formula  space group  case  theory  remark  result
Ru6PtPd  Fm-3m, #225  -  PBEsol  -  density ρ 13.82 g/cm3; average nearest-neighbor distance 2.682 Å; length of lattice vector a 7.585 Å; mean distance between the ruthenium site and the 12 closest atoms 2.682 Å
Cu4Zr2Te5S  Cm, #8  -  rev-vdW-DF2  doubtful: the gap is so narrow that the bands may be crossed or inverted  calculated minimum direct energy gap 0.230 eV
Zr5BSn3  P6_3/mcm, #193  -  SevenNet-0 (machine-learned potential)  -  volume per atom 20.7 Å³ per atom
ZrNi7  P-6m2, #187  -  PBEsol+DMFT  -  calculated band gap 0.00 eV
RhNiAl  P3m1, #156  -  PET-OMat-S (machine-learned potential)  -  shear modulus (VRH average) 77.97 GPa; Hill Young's modulus EH 202.2 GPa; stiffness matrix element C11 265.0 GPa; stiffness matrix element C12 115.6 GPa; stiffness matrix element C13 99.29 GPa; stiffness matrix element C33 336.7 GPa
Cu4ZnHgGe2S2Se6  Cm, #8  -  r2SCAN  -  formation energy -0.39 eV/atom
Mg2ZnS2Se  Cmc2_1, #36  -  HSE06  -  calculated minimum direct energy gap 3.850 eV
Cs2Au2SeS5  C2  -  revM11  -  calculated minimum direct energy gap 7.705 eV
InGa4AsPSb3  P1, #1  -  MACE-MPA-0 (machine-learned potential)  -  B0 51 GPa
Ba2GaVO6  Fm-3m  on the lattice of Ba2GaNbO6  DD-RSH-CAM  -  calculated band gap 3.55 eV
LiMoPO  Pmma  -  vdW-DF2  -  near-Fermi-level density of states (DOS, window half-width ≈ 0.2 eV) 0.651 states/eV per atom
ZrCr6Ge6  P6/mmm, #191  -  SCAN  doubtful: it includes the strain energy of another functional's geometry  formation energy -0.23 eV/atom
SrAlB2O6  R-3, #148  same cell size and shape as SrInB2O6  r2SCAN  -  near-Fermi-level density of states (DOS, window half-width ≈ 0.2 eV) 0.452 states/eV per atom
TiSHCl  R3m, #160  -0.8% equibiaxial strain in (0001)  r2SCAN+D3(BJ)  -  directionally averaged hole effective mass (harmonic mean) 1.039 m_0; E(ε) − E(0) 1.472 meV/atom; mean in-plane stress (negative in compression) -2.057 GPa
Pt3AuSn8  R-3, #148  under an applied pressure of 6 GPa  r2SCAN  -  volume per atom 22.6 Å³ per atom
VAu2Ag6  C2/m  -  optPBE-vdW  not the ground state  magnetization M 0.30 Bohr magnetons per atom